DFT results

monoclinic AlSe4SrY [#11]
functional: r2SCAN+rVV10
mean electron mass: 0.51 m_e

orthorhombic Br4In3Rb [#65]
functional: r2SCAN+rVV10
mean Bader basin volume (Rb): 28.2 Å³
mean Bader basin volume (In): 32.4 Å³
mean Bader basin volume (Br): 41.6 Å³

orthorhombic O3Rh2 [#60]
functional: r²SCAN
shear modulus: 124 GPa
Young's modulus: 320 GPa
Poisson ratio: 0.30
density: 8.31 g/cm³
hydrostatic bulk modulus: 262 GPa
universal anisotropy index: 0.19
experiment: density = 8.36 g/cm³ (II, orthorhombic Pbna, 298 K, X-ray density)

tetragonal Au5InSc4 [#123]
functional: r²SCAN
electrons per atom (filled shells, Sc 3d): 1.9
band centre from the Fermi level (filled shells, Sc 3d): -2.57 eV
electrons per atom (filled shells, Au 5d): 9.6
band centre from the Fermi level (filled shells, Au 5d): -5.18 eV
electrons per atom (filled shells, In 5s): 1.4
band centre from the Fermi level (filled shells, In 5s): -5.41 eV

orthorhombic BrCl3Ti [#31]
functional: HSE
calculated band gap: 4.06 eV

orthorhombic Cl5In2MnNa [#36]
functional: r2SCAN+U+rVV10
field gradient Vzz (Na): 0.60 ×10²¹ V/m²
field gradient's asymmetry (Na): 0.36
quadrupole coupling size (Na): 1.51 MHz
highest NQR line (Na): 0.773 MHz
field gradient Vzz (Mn): 1.87 ×10²¹ V/m²
field gradient's asymmetry (Mn): 0.59

hexagonal Pt3Sc7 [#186]
functional: r²SCAN
magnetisation: 0.15 T
spin polarisation at Fermi level: 32 %

FeNb3Se10 [Pm]
functional: r2SCAN+rVV10
plasma frequency: 1.54 eV
rms Fermi velocity: 2.62 ×10⁵ m/s
resistivity times mean free path: 58.6 ×10⁻¹⁶ Ω m²
lowest plasma frequency: 0.43 eV
highest plasma frequency: 2.53 eV
resistivity times mean free path along best axis: 22.3 ×10⁻¹⁶ Ω m²

La2MgPtO6 [R-3]
functional: r²SCAN
bulk over shear modulus: 2.25
longitudinal sound speed: 5.72 km/s
transverse sound speed: 3.02 km/s
mean sound speed: 3.38 km/s
Debye temperature: 435 K
minimum lattice thermal conductivity: 1.2 W/(m K)

tetragonal BaCu6Sn2 [#123]
functional: r²SCAN
electrons per atom (filled shells, Ba 5p): 6.0
band centre from the Fermi level (filled shells, Ba 5p): -13.56 eV
electrons per atom (filled shells, Cu 3d): 9.8
band centre from the Fermi level (filled shells, Cu 3d): -2.91 eV
electrons per atom (filled shells, Sn 5s): 1.6
band centre from the Fermi level (filled shells, Sn 5s): -7.45 eV

trigonal Na2O6PdTe [#163]
functional: r²SCAN
electron density of states mass: 3.9 m_e
effective density of conduction states at 300 K: 1.9e+20 per cm³
distance to the next conduction band: 0.05 eV
hole mass: 5.5 m_e
hole density of states mass: 7.2 m_e
effective density of valence states at 300 K: 4.8e+20 per cm³

SrHf(AsO4)2 [C2/m]
functional: r²SCAN
nearest neighbours (As–O): 1.65 Å
nearest neighbours (Hf–O): 2.03 Å
nearest neighbours (Sr–O): 2.56 Å

rhombohedral Au9BaCa2 [#166]
functional: r²SCAN
states at Fermi level with spin-orbit coupling: 0.38 per eV per atom

C16H18N4Na2O12V2 [P-1]
functional: r2SCAN+rVV10
bulk over shear modulus: 2.29
longitudinal sound speed: 3.85 km/s
transverse sound speed: 2.02 km/s
mean sound speed: 2.26 km/s
Debye temperature: 313 K
minimum lattice thermal conductivity: 0.95 W/(m K)

monoclinic AcNa2NpO6 [#14]
functional: r²SCAN
electrons per atom (filled shells, Ac 6d): 1.0
band centre from the valence band top (filled shells, Ac 6d): -2.35 eV
electrons per atom (filled shells, Ac 5f): 0.5
band centre from the valence band top (filled shells, Ac 5f): -1.70 eV
electrons per atom (filled shells, Np 6d): 1.8
band centre from the valence band top (filled shells, Np 6d): -3.07 eV

NpCl4F [I4/m]
functional: r2SCAN+rVV10
field gradient Vzz (Cl): 6.82 ×10²¹ V/m²
field gradient's asymmetry (Cl): 0.36
quadrupole coupling size (Cl): 13.5 MHz
highest NQR line (Cl): 6.88 MHz
field gradient Vzz (F): 6.61 ×10²¹ V/m²
field gradient's asymmetry (F): 0.36